Calculated properties

1. amorphous SiO2 with 1.4 free OH per nm², etch step (*O)3SiF + HF(g) → (*O)2SiF2 + *OH (HF breaking the Si-O back bond), at the Si that starts bonded to F at 1.58, O at 1.62, O at 1.64 and O at 1.66 Å, whose 1.66 Å bond breaks, 1.45 nm² cell: RPBE//r²SCAN+rVV10 (remark: not checked against measurements; one patch of a glass that a learned potential made; one site of one small amorphous model; the surface is metastable, as it has a lower form) adsorption energy before reaction (negative if bound) -0.14 eV, reaction energy (from the separated reactants to the product) -1.33 eV, reaction energy (from the separated reactants to the product, at the best site found) -1.38 eV
2. surface step NH2* + O* → NH* + OH* on the (0001) face of ruthenium: rev-vdW-DF2 N-H distance in the transition state (breaking bond) 1.37 Å, H-O distance in the transition state (forming bond) 1.23 Å, magnitude of the transition state's imaginary frequency (rigid slab) 1532 cm-1, net Bader charge on the adsorbate in the transition state -1.18 e, zero-point correction to the forward barrier -0.18 eV